First-principles data

At the r2SCAN+D4 level, In2Ga4AsP3Sb2 in C2 shows a calculated Eg (direct) of 0.434 eV.
According to SOGGA, RbCsPtF6 in P312 has an electron band mass of 3.32 m_e.
At the GW (G0W0 from r2SCAN) level, ZnPbF6 in R-3 (+3% uniaxial strain along [1-100]) shows a calculated band-gap energy of 5.1 eV.
According to PET-MAD-S 1.6 (machine-learned potential), titanium tungsten molybdenum carbide (Ti4WMo3C4) in R3m (remark: doubtful: the cell is unstable against strain in DFT) has a bulk elastic modulus of 217 GPa.
At the DFT-PBEsol level, Li3NbV2Co3Al3 in Imm2 (remark: doubtful: the gap is so narrow that the bands may be inverted) shows an electron band mass of 0.43 m_e.
At the DFT-r2SCAN level, NbNi2Zn intermetallic in P4/mmm shows a crystal density of 8.928 g/cc, a mean distance to the closest neighbouring atom of 2.535 angstrom, a lattice constant a of 2.741 angstrom, a cell length c of 6.824 angstrom and an average distance from the Zn site to its 14 nearest neighbors of 2.691 angstrom.
At the DFT (LDA) level, cobalt disilicide (CoSi2) in I4/mcm shows a frequency of the lowest Γ-point optical mode (negative values denote imaginary frequencies) of 179.0 cm^-1.
At the DFT-HSE06 level, Na2LiTaS4 in P-42m (+2% uniaxial strain along [100]) shows a calculated Eg (direct) of 4.307 eV, an energy relative to the unstrained structure of 1.101 meV atom⁻¹ and a σ_uniaxial (tensile > 0) of 0.475 GPa.
According to DFT-r2SCAN, magnesium cadmium nitride (Mg2CdN2) in I4/mmm (lattice fixed to that of Mg2ZnN2) (remark: without LO-TO splitting) has a highest Γ-point phonon frequency of 838 cm^-1.
At the DFT-PBEsol level, Na2MgGeTe4 in I-42m shows an elastic constant C44 of 8.66 GPa and a VRH Poisson's ratio of 0.339.
At the DFT-r2SCAN level, TiRhAl2 intermetallic in I4/mmm (4.5 GPa) shows a crystal density of 5.992 g/cc, a mean distance to the closest neighbouring atom of 2.644 angstrom and an average distance from the Al site to its 12 nearest neighbors of 2.768 angstrom.
At the HSE06+D3(BJ) level, Ga6Se5S in P3m1 (at 6 GPa) (remark: without LO-TO splitting) shows a highest Γ-point phonon frequency of 364 cm^-1.
According to DFT-PBEsol, molybdenum diphosphide (MoP2) in C2/m (biaxial ε∥ = +1.5%, (001) plane) has a frequency of the lowest Γ-point optical mode (negative values denote imaginary frequencies) of 177.5 cm^-1.
According to DFT-r2SCAN, manganese zinc chloride (MnZnCl2) in C2/m (lattice fixed to that of MnHgCl2) has a highest Γ-point phonon frequency of the simulation cell of 261.0 cm^-1 and a max. atomic spin moment ms of 4.554 Bohr magnetons.
According to DFT-r2SCAN, NaAuF2 in P21/m has a volume of 14 Å3/atom.
According to AM05, potassium calcium bismuth arsenide (K4Ca4Bi3As) in I4mm (remark: doubtful) has a directional harmonic mean hole mass ⟨1/mh*⟩⁻¹ of 3.810 m_e.